DFT results

Compound & Symmetry & System & Functional & Remark & Result \\
\hline
Y6Co2Zn & Immm & - & DFT-PBEsol & - & density of states N(E) averaged over approximately E$_F$ ± 0.4 eV 0.997 states/eV per atom \\
TaNb$_2$WC$_3$ & R3m & V$_{Ta}^{0}$, 28-atom supercell, referenced to the pure elements & MS1 & doubtful: it includes the strain energy of another functional's geometry & ΔE$_f$ 3.98 eV \\